{"formula": "tetragonal RuFeZn2", "sg": "No. 123", "case": "at 6 GPa", "xc": "PW91", "near-Fermi-level density of states (DOS, window half-width ≈ 0.2 eV) [states/eV per atom]": 0.698, "average electron speed at the Fermi level [10⁵ m/s]": 3.813, "spin polarisation near the Fermi level [%]": -50.89, "maximum spin magnetic moment on a single atom [μB]": 2.571}
{"formula": "hexagonal AlTaSe4", "sg": "No. 187", "xc": "LDA", "near-Fermi-level density of states (DOS, window half-width ≈ 0.2 eV) [states/eV per atom]": 1.034}
{"formula": "Zr2Nb2Si3Ge", "sg": "Pm", "xc": "optB88-vdW", "remark": "doubtful: the average over energy may be far from the value at the Fermi level itself, and can even change the other way", "near-Fermi-level density of states (DOS, window half-width ≈ 0.2 eV) [states/eV per atom]": 0.480}
{"formula": "monoclinic NiBi2", "sg": "No. 12", "xc": "PBE", "near-Fermi-level density of states (DOS, window half-width ≈ 0.2 eV) [states/eV per atom]": 0.484}
{"formula": "orthorhombic SiWO4", "sg": "No. 65", "xc": "revTPSS", "near-Fermi-level density of states (DOS, window half-width ≈ 0.2 eV) [states/eV per atom]": 0.217}
{"formula": "tetragonal Na2NiCoAs2", "sg": "No. 115", "case": "-2.25% biaxial strain in the (110) plane, other dimensions held", "xc": "PBE", "near-Fermi-level density of states (DOS, window half-width ≈ 0.2 eV) [states/eV per atom]": 0.673, "spin polarisation near the Fermi level [%]": -2.11, "maximum spin magnetic moment on a single atom [μB]": 1.050, "strain energy Es [meV atom⁻¹]": 7.094, "average in-plane stress (σxx + σyy)/2 (tensile > 0) [GPa]": -2.816}
{"formula": "tetragonal HfMoS5", "sg": "No. 107", "case": "at 3 GPa", "xc": "PBE", "near-Fermi-level density of states (DOS, window half-width ≈ 0.2 eV) [states/eV per atom]": 0.510}
{"formula": "CoNi3Sn4", "sg": "R3", "xc": "PBE", "near-Fermi-level density of states (DOS, window half-width ≈ 0.2 eV) [states/eV per atom]": 0.620}
{"formula": "trigonal Bi2SbTe3", "sg": "No. 164", "case": "-1.6% biaxial strain in the (0001) plane", "xc": "r2SCAN", "near-Fermi-level density of states (DOS, window half-width ≈ 0.2 eV) [states/eV per atom]": 0.691, "strain energy Es [meV atom⁻¹]": 1.205, "average in-plane stress (σxx + σyy)/2 (tensile > 0) [GPa]": -0.081}
{"formula": "rhombohedral CoCuSi4", "sg": "No. 166", "xc": "BLYP", "near-Fermi-level density of states (DOS, window half-width ≈ 0.2 eV) [states/eV per atom]": 0.315}
{"formula": "half-Heusler MgCuSb", "sg": "No. 216", "case": "+1.5% biaxial strain in the (001) plane", "xc": "WC", "near-Fermi-level density of states (DOS, window half-width ≈ 0.2 eV) [states/eV per atom]": 0.146}
{"formula": "trigonal GeV2C2Sn", "sg": "No. 156", "xc": "revPBE", "near-Fermi-level density of states (DOS, window half-width ≈ 0.2 eV) [states/eV per atom]": 0.776}
{"formula": "tetragonal Hf3TiCN3", "sg": "No. 99", "case": "+1% biaxial strain in the (110) plane", "xc": "rev-vdW-DF2", "near-Fermi-level density of states (DOS, window half-width ≈ 0.2 eV) [states/eV per atom]": 0.314}
{"formula": "HfTiGe2", "sg": "Amm2", "xc": "PBEsol", "near-Fermi-level density of states (DOS, window half-width ≈ 0.2 eV) [states/eV per atom]": 0.458, "average electron speed at the Fermi level [10⁵ m/s]": 3.865}
{"formula": "HfZr5Au2Ag", "sg": "Fmm2", "case": "+4.5% biaxial strain in the (001) plane", "xc": "r2SCAN", "near-Fermi-level density of states (DOS, window half-width ≈ 0.2 eV) [states/eV per atom]": 0.640, "strain energy Es [meV atom⁻¹]": 28.07, "average in-plane stress (σxx + σyy)/2 (tensile > 0) [GPa]": 4.614}
{"formula": "trigonal Zr3CN2", "sg": "No. 164", "case": "+1.5% uniaxial strain along [1-100]", "xc": "AM05", "near-Fermi-level density of states (DOS, window half-width ≈ 0.2 eV) [states/eV per atom]": 0.293}